compound	space group	theory	maximum local magnetic moment [Bohr magnetons]	magnetization [T]	energy of the lowest non-ferromagnetic order relative to the ferromagnetic state [meV per magnetic atom]
Cu7LaO12	Im-3	r2SCAN	0.75	0.00	-95